First-principles data

revPBE run on B2 RuGa (space group Pm-3m) finished: bulk modulus = 180 GPa
GGA-PBEsol run on As2Ba2Pb (space group Cmc2_1), in the Ba2CdAs2 lattice finished: density of states at the Fermi level = 0.158 states/eV per atom
r2SCAN+rVV10 run on C3PbSi3Sn (space group P3m1), in the GeSi3C3Sn lattice finished: theoretical band gap = 0.00 eV
LDA run on NaInI4 (sodium tetraiodoindate) (space group P3m1) (remark: doubtful) finished: lowest optical phonon at the zone centre (negative if imaginary) = 26.89 cm⁻¹
GGA-PBE run on SO3 (sulphur trioxide) (space group R-3c) finished: density = 4.104 g/cm³, mean distance to the nearest neighbour = 1.700 Å, lattice constant a = 4.421 Å, lattice constant c = 11.48 Å, mean distance from the S site to its 6 nearest neighbours = 1.700 Å [observed: SO3 (gamma, Pna21): density = 2290 kg/m³ (263 K)]
r²SCAN run on NNbSiV (space group R3m), pressurized to 3 GPa finished: volume = 12.4 Å³/atom
GGA-PBEsol run on ordered Ga0.5Al0.5N (space group P3m1), P3m1 ordering, 33% unlike pairs finished: volume = 10.9 Å³/atom
PBE+U run on KFeW2O8 (space group P-3m1) finished: magnetic moment = 0.00 μB/atom